Task: estimate the r2SCAN+U result for the O4 Ta1 V1 (010) surface (space group C2/m, #12) (O4 Ta1 V1-terminated, with O4 Ta1 V1 beneath).
Answer: energy of occupied surface states above the valence band maximum 0.15 eV and direction-averaged surface stress (tensile positive) 2.1 N/m

Q: What does r2SCAN give for the Al4 Ba1 O7 (110) surface (space group C2/c, #15) (AlO-terminated, with O beneath)?
A: The energy of occupied surface states above the valence band maximum is 0.29 eV, the bulk CBM minus lowest unoccupied surface-state energy is 0.51 eV and the direction-averaged surface stress (tensile positive) is 0.5 N/m.

Task: estimate the r2SCAN result for the Ag1 Ca1 F3 (001) surface (space group Pnma, #62) (terminated by 2 F, with F beneath).
Answer: energy of occupied surface states above the valence band maximum 0.14 eV and direction-averaged surface stress (tensile positive) 1.1 N/m

Task: estimate the r2SCAN+rVV10 result for the Ba4 In2 S5 Te2 (001) surface (space group P4/mbm, #127) (terminated by half a plane of Te, with In beneath).
Answer: energy of occupied surface states above the valence band maximum 0.54 eV, bulk CBM minus lowest unoccupied surface-state energy 0.22 eV and direction-averaged surface stress (tensile positive) 0.1 N/m

Q: What does r2SCAN give for the La1 P2 (010) surface (space group Cc, #9) (La2P-terminated, with 2 P beneath)?
A: The energy of occupied surface states above the valence band maximum is 0.13 eV and the direction-averaged surface stress (tensile positive) is 0.2 N/m.

Q: What does r2SCAN give for the (100) surface of sillimanite (Al2SiO5) (space group Pnma) (ending in 2 O over AlSi)?
A: The energy of occupied surface states above the valence band maximum is 0.98 eV and the direction-averaged surface stress (tensile positive) is 1.5 N/m.

Task: estimate the r2SCAN result for the Be1 P2 (111) surface (space group P41212, #92) (Be1 P2-terminated, with 3 P beneath).
Answer: energy of occupied surface states above the valence band maximum 0.56 eV and direction-averaged surface stress (tensile positive) 0.6 N/m

Task: estimate the r2SCAN+rVV10 result for the C3H5LiO4 (11-2) surface (space group P21/c, #14) (terminated by H (out of Li2H5CO), with Li2H4CO (out of Li2H5CO) and HO3 beneath).
Answer: energy of occupied surface states above the valence band maximum 0.65 eV, bulk CBM minus lowest unoccupied surface-state energy 0.23 eV and direction-averaged surface stress (tensile positive) 0.0 N/m